Calculated properties

B2GP-PLYP-D3(BJ)//ωB97X-D3(BJ) gives the gas-phase dissociative ionization e⁻ + dmamp → (CH3)2NCH2C(CH3)2 + O⁺ + 2 e⁻ (parent molecule: 1-dimethylamino-2-methyl-2-propoxyl radical) (remark: not checked against measurements) a thermochemical reaction threshold ΔE(0 K) of 17.37 eV.